DFT results

Within HSE06, interstitial Ni in tetragonal ordered In₀.₅Al₀.₅P in No. 115 (each chemical potential set to the energy per atom of the pure element) (remark: a lower state may be missing; a hybrid suits this metal reservoir poorly; not checked against measurements) is found to have a defect formation energy E^f for a mid-gap Fermi level of 0.87 eV, a ground-state defect charge for EF − EV = Eg/2 of 0.00 e, a formation energy E_f of the defect with charge +1 for a Fermi level at the top of the valence band of -0.18 eV and a formation energy E_f of the defect with charge 0 for a Fermi level at the top of the valence band of 0.87 eV.
Within r2SCAN+rVV10 with HSE06 band edges, As replacing Cd in zinc blende cadmium telluride (each chemical potential set to the energy per atom of the pure element) (remark: not checked against measurements) is found to have a defect formation energy E^f for a mid-gap Fermi level of 2.23 eV and a ground-state defect charge for EF − EV = Eg/2 of 1 e.
Within r2SCAN+rVV10 with HSE06 band edges, Be on Pb's site in rock-salt PbSe in Fm-3m (with the pure elements as reservoirs) (remark: not checked against measurements) is found to have a defect formation energy E^f for a mid-gap Fermi level of 0.67 eV and a ground-state defect charge for EF − EV = Eg/2 of 0.00 e.
Within r2SCAN+rVV10 with HSE06 band edges, Ca replacing Mg in cubic ordered Mg₀.₇₅Cd₀.₂₅Te in No. 215 (ordered alloy, chemical potentials referenced to the elemental phases) (remark: not checked against measurements) is found to have a defect formation energy E^f for a mid-gap Fermi level of -0.89 eV and a ground-state defect charge for EF − EV = Eg/2 of 0.00 e.
Interstitial N in cubic ordered In₀.₂₅Al₀.₇₅P in No. 215 (ordered alloy, under the most favorable growth conditions for the defect, Δμ_N = -1.76 eV relative to the elemental phase) was studied in r2SCAN with HSE06 band edges (remark: a lower state may be missing; not checked against measurements), where its defect formation energy E^f for a mid-gap Fermi level equals 3.51 eV.
Within rev-vdW-DF2 with HSE06 band edges, Ir on Si's site in Si2CN4 in Aea2 (with the pure elements as reservoirs) (remark: not checked against measurements) is found to have a defect formation energy E^f for a mid-gap Fermi level of 6.92 eV and a ground-state defect charge for EF − EV = Eg/2 of -1 e.
Ag on Al's site in Ga3AlP4 in P-43m (an ordered alloy, with the pure elements as reservoirs) was studied in rev-vdW-DF2 with HSE06 band edges (remark: not checked against measurements), where its defect formation energy E^f for a mid-gap Fermi level equals 2.81 eV and its ground-state defect charge for EF − EV = Eg/2 equals -2 e.
Au replacing Ca in fluorite calcium fluoride (each chemical potential set to the energy per atom of the pure element) was studied in HSE06 (remark: not checked against measurements), where its defect formation energy E^f for a mid-gap Fermi level equals 10.00 eV, its ground-state defect charge for EF − EV = Eg/2 equals -1 e, its formation energy E_f of the defect with charge +3 for a Fermi level at the top of the valence band equals 6.48 eV, its formation energy E_f of the defect with charge +2 for a Fermi level at the top of the valence band equals 6.73 eV, its formation energy E_f of the defect with charge +1 for a Fermi level at the top of the valence band equals 7.59 eV and its formation energy E_f of the defect with charge 0 for a Fermi level at the top of the valence band equals 10.46 eV.
Within HSE06, interstitial Au in cubic ordered Ga₀.₈₇₅Al₀.₁₂₅As in No. 216 (ordered alloy, chemical potentials referenced to the elemental phases) (remark: a lower state may be missing; not checked against measurements) is found to have a defect formation energy E^f for a mid-gap Fermi level of 2.45 eV, a ground-state defect charge for EF − EV = Eg/2 of 1 e, a formation energy E_f of the defect with charge +1 for a Fermi level at the top of the valence band of 1.71 eV and a formation energy E_f of the defect with charge -1 for a Fermi level at the top of the valence band of 4.20 eV.